Task: estimate the PET-MAD-S 1.6+D3(BJ) (machine-learned potential) result for AgCuCdSnS$_{4}$ [I$\bar{4}$].
Answer: C$_{44}$ 24.16 GPa, Poisson's ratio (Voigt–Reuss–Hill average) 0.385, longitudinal wave velocity of the polycrystalline aggregate 4.182 km/s, transverse wave speed c$_{T}$ in a polycrystalline solid 1.810 km/s and elastic Debye temperature θ$_{D}$ 215.9 K

Task: estimate the PET-OMat-S (machine-learned potential) result for Cd$_{5}$ZnSe$_{4}$Te$_{2}$ [P3m1].
Answer: C$_{44}$ 13.49 GPa, Poisson's ratio (Voigt–Reuss–Hill average) 0.340, longitudinal wave velocity of the polycrystalline aggregate 3.363 km/s, transverse wave speed c$_{T}$ in a polycrystalline solid 1.656 km/s and elastic Debye temperature θ$_{D}$ 176.3 K